DFT results

compound & space group & system & functional & remark & result \\
\hline
amorphous In-Ga-Zn oxide (In:Ga:Zn = 3:1:1) & - & Zn atom (neighbours O at 1.99, 2.01, 2.02 and 2.05 Å; nearest metal Zn at 3.13 Å; 2.4 Å from the defect) at interstitial H (charge 0; as H on metal; nearest metals In at 1.9 Å, Ga at 2.0 Å, Zn at 2.4 Å, In at 3.5 Å and Zn at 3.6 Å) & DFT-r2SCAN & a learned potential made the glass; the structure isn't a minimum in HSE06; this form is never the stable one in HSE06 & integrated s spin density within the atom's PAW sphere -0.004 electrons; l = 1 projected spin population in the atom's PAW augmentation sphere -0.004 electrons; net spin of d character in the atom's projector augmented-wave sphere 0.001 electrons \\
gaseous Si(nPr) & - & name: propylsilicon & ωB97M-V without VV10//ωB97X-D3(BJ) & - & dipole moment 1.25 D \\
bare Mo(110) & - & ordered monolayer of the alcohol C12H26O (R-OH → RO* + ½ H2, R = dodecyl) & BEEF-vdW on rev-vdW-DF2 geometries & this kind of calculation missed its lab check & most stable coverage by energy per molecule (among 3.58, 4.09 and 4.77) 3.58 molecules/nm² \\
TiN(111) surface with a full O monolayer at bulk-continuation N sites, one in three O present as O-H & - & reaction OH* + aniline → NHPh* + H2O, simulation cell cross-section 0.93 nm² & RPBE//r2SCAN+rVV10 & not checked against measurements & energy of the adsorbed products relative to the separated reactants 1.49 eV; ΔE, separated reactants → separated products 1.78 eV; gaseous product desorption energy 0.28 eV \\
intermetallic Os$_{2}$Al$_{3}$ & I4/mmm & Os$_\text{Al}$, mult. 4, site sym. 4mm & RPBE + dilute-defect thermodynamics & not checked against measurements; uses lower magnetic states in which it wasn't relaxed & effective formation energy at 300 °C in the stoichiometric crystal 1.81 eV; effective formation energy at 300 °C with 0.2 at.% excess Al 3.09 eV; effective formation energy at 300 °C with 0.2 at.% excess Os 0.53 eV \\
interstitial C at the asymmetric 52.2° grain boundary (3 -4 0)/(2 -11 10) (Σ75) in fcc Cu & - & site ranked 3 of 70 from the most stable by a learned potential, 1.04 solute atoms per nm² & DFT-r2SCAN & may depend on the cell's size & shortest carbon-copper distance 1.99 angstrom; Bader charge of the C solute -1.00 e; Voronoi cell volume of the C solute 8.1 Å³ \\
polar orthorhombic (Pca21) HfO2 & - & (001) film at 0% biaxial strain, uniform polarization reversal with the polar and spacer layers swapping roles & DFT-PBEsol & the same calculation in r2SCAN+rVV10 missed its lab check; real films switch at far lower fields & intrinsic coercive field for forward switching, from the steepest slope of the energy path 18.7 MV/cm; intrinsic coercive field from the maximum slope of the switching path, backward 19.2 MV/cm \\
cleavage of the Si–O bond of Si(OSiH$_{3}$)$_{2}$(CH$_{3}$)–OSiH$_{3}$, a molecular model of a low-κ organosilicate dielectric, by HF together with HCl in water & - & explicit solvation by 3 extra waters, 1 molar etchant in preassociated form, associative channel, distinct from the lowest channel identified & r2SCAN-D4/SMD//B3LYP-D4 & this method missed its lab check & Δ‡G at 25 °C (greatest increase from the reactants or any preceding local minimum) 81.8 kJ mol⁻¹ \\
antiparallel bilayer SnS$_{2}$ sliding from AbC AcB to AbC BaC stacking & - & in-plane lattice strained +4% along both axes, site letters run upward, cations lowercase and anions uppercase & DFT (LDA) & not checked against measurements; the LDA lacks long-range dispersion & interlayer binding energy 12.24 meV/Å^2 \\
Cl-terminated Si$_{0.5}$Ge$_{0.5}$(100)-(2×1) (one Cl per dimer atom) & - & recoil ejection of SiCl from the surface, kick along the outward normal to the group SiCl as a whole, which has 1 Si-Si and 2 Si-Ge bonds to the surface and whose Si lies 2.05 Å below the highest atom, 1.22 nm² cell at 0 K & HSE06 on r2SCAN geometries & not checked against measurements & frozen-geometry removal energy E$_{rem}$ of neutral SiCl 5.83 eV \\
a Ga dangling bond (backed by two As and one O) near the interface of Al2O3 on cation-terminated In0.5Ga0.5As(001) & - & 0.5 Å into the In0.5Ga0.5As from interface 1, the upper cation-terminated (001) face of In0.5Ga0.5As against Al2O3, total charge -1, reaction: Ga-H + H in a bond of the channel → bare Ga + H2 & DFT-HSE06 & one path at one site in one model; the bonds that change differ from those named; not checked against measurements & forward barrier height 0.50 eV; reverse reaction barrier 0.32 eV; ΔE = E$_{final}$ − E$_{initial}$ 0.18 eV \\
SiCl$_{3}$OC(CH$_{3}$)(CHC(CH$_{3}$)(O))(a) → SiCl$_{2}$OC(CH$_{3}$)(CHC(CH$_{3}$)(O))(a) + Cl(a) on NiSi$_{2}$ (111) with Si termination & - & - & harmonic transition-state theory on RPBE//rev-vdW-DF2 & - & log₁₀(k_−1/s⁻¹), reverse step, per site with θ = 1 for each reacting adsorbate, T = 300 °C -6.0; log10 of the reactive sticking coefficient at 300 °C -17.2 \\
ordered Sc$_{0.125}$Al$_{0.875}$N & Cm & S$_\text{N}$, ordered-alloy cell, site 2a, Al coordination number 4, mean interatomic distance to these Al atoms 1.94 Å & DFT-r2SCAN & - & sulfur Bader net charge at a total defect charge of +1 -1.72 e \\
amorphous Al2O3 with 7.2 OH per nm² & - & reaction O-H* + Mo(NMe2)4 → O-Mo(NMe2)3* + HNMe2 (Mo(NMe2)4 = tetrakis(dimethylamido)molybdenum) at a full inhibitor layer of bis(dimethylamino)dimethylsilane (bound by SiMe2(NMe2)2 + H* → SiC4H12N* + C2H7N; 1.8 per nm²), 1.11 nm² cell, gas at 10 Pa & transition-state theory on rev-vdW-DF2//r2SCAN+rVV10 & not checked against measurements; from a constrained structure, not a true saddle; its electronic state is in doubt; one patch of a glass that a learned potential made; the slab has a lower form; with estimated vibrations & log10(k_−1/s⁻¹) for the reverse step at 250 °C 11.0 \\
the gas-phase ion-pair formation e⁻ + Si(OMe)3(OEt) → Si(OMe)2(OEt)⁺ + OCH3⁻ + e⁻ & - & - & PBE0-D3(BJ)//ωB97X-D3(BJ) & not checked against measurements & thermochemical threshold at 0 K 9.71 eV \\
the aqueous cleavage of the Sc-O bond of ScF2(H2O)-OSc(OH)2(H2O) (a cluster model of Sc2O3) by acid hydrolysis with H3O⁺ & - & 3 further explicit waters, etchant at 1 mol/L, hydrolysis & ωB97M-V/SMD//B3LYP-D4 & this method missed its lab check; includes the metal's uptake of water; the metal may hold too few waters; forms with a further bridge, which can be much lower, were left out & Gibbs free energy of association of the separated reactants into the reactant complex at 25 °C -110.7 kJ mol⁻¹; ΔG(separated reactants → TS) at 25 °C for Sc–O rupture -53.2 kJ mol⁻¹; free energy of the product complex with respect to the isolated reactants at 25 °C -98.8 kJ mol⁻¹ \\
gaseous BeS & - & name: beryllium monosulfide & ωB97X-D3(BJ) & - & stockholder (Hirshfeld) charge on Be 0.46 e; stockholder (Hirshfeld) charge on S -0.46 e \\
ClF$_{3}$ on amorphous Si$_{3}$N$_{4}$ (4.3 NH$_{2}$ and 4.3 NH per nm²) & - & not dissociated, surface concentration 0.86E14 cm-2 & r2SCAN+rVV10 & one small patch, and a learned potential made the glass; the surface is metastable, as it has a lower form; at best metastable, as a reacted form is lower in r2SCAN+rVV10 & surface distortion energy 0.35 eV; E(adsorbate in adsorbed geometry) − E(relaxed free adsorbate) 0.51 eV; interaction energy of the strained adsorbate and surface in the distortion/interaction analysis -2.39 eV; E$_{c}$^nl contribution to E$_{ads}$ -0.27 eV; ΔE$_{ZPE}$ on adsorption 0.01 eV; highest harmonic vibrational frequency of the adsorbate 588 1/cm \\
Ir(EtCp)(cod) adsorbed on Al/Ir-terminated IrAl(110) & - & cod: 1,5-cyclooctadiene & rev-vdW-DF2 & this method missed its lab check on binding energies & Gibbs adsorption energy within the harmonic approximation at 200 °C and 10 Pa 0.40 eV; Gibbs adsorption energy within the harmonic approximation at 300 °C and 10 Pa 0.69 eV; Gibbs adsorption energy within the harmonic approximation at 400 °C and 10 Pa 0.97 eV \\
gas-phase reaction BH2I → BI + H2 & - & - & rev-vdW-DF2//PBE0-D3(BJ) & the same calculation in ωB97M-V missed its lab check on main-group barriers & single-step activation enthalpy at 298 K 337.0 kJ mol⁻¹ \\
amorphous InGaZnO4 of low density (4.75 g/cm³) & - & In atom (bonded to 5 O; 2.63 Å from the defect) at interstitial H (charge -1; as H on metal; nearest metals Ga at 1.6 Å, In at 2.6 Å, Zn at 2.7 Å, In at 3.4 Å and Ga at 3.6 Å) & HSE06 on r2SCAN geometries & such values missed their lab check, which had only other elements; a learned potential made the glass; usually not the lowest form at this charge & indium-115 quadrupolar coupling C_Q -223 MHz \\
wurtzite Al$_{0.75}$Sc$_{0.25}$N with 16.7% La on the cation sublattice & - & (0001) film, equibiaxial strain -2%, one SQS realization, cell contents Al$_{28}$Sc$_{12}$La$_{8}$N$_{48}$ & DFT-PBEsol & not checked against measurements & static dielectric constant perpendicular to c at fixed strain 13.66; c-axis static dielectric constant, strain-clamped 16.26 \\
amorphous In-Zn-O with In:Zn = 1:5 & - & Zn atom (bonded to 4 O; 3.28 Å from the defect) at an O vacancy holding one H (charge -1; as H on metal; the missing O was bonded to 4 Zn; nearest metals Zn at 1.8 Å, Zn at 1.9 Å, Zn at 2.1 Å, Zn at 2.7 Å and Zn at 3.1 Å) & DFT-r2SCAN & not checked against measurements; a learned potential made the glass; it may ionize in a larger cell; metals trap two of the electrons, and in HSE06 such forms are almost never as stable as charge +1; without the cell's charged background, about 0.2 eV higher per unit of positive charge; with the core hole its sign may differ & ΔE$_{B}$(Zn 1s, initial state) with respect to the pristine-film Zn average -0.16 eV; initial-state contribution to the Zn 1s binding energy shift, referenced to the same atom with no defect present 0.08 eV \\
3C-silicon carbide & - & Vac$_\text{Si}$, 3C polytype, charge +1, spin 1/2, about C2v symmetry, nucleus: Si with 4 C at 1.87 to 1.90 Å, 3.72 Å from the atom with the most spin, mean of 2 alike & DFT-HSE06 & a lower, rearranged state exists; the state is in doubt; may be spin-contaminated; the isotropic part lacks core polarization & ²⁹Si isotropic hyperfine coupling constant -10.6 MHz; b(²⁹Si) (A∥ = a + 2b) -1.23 MHz \\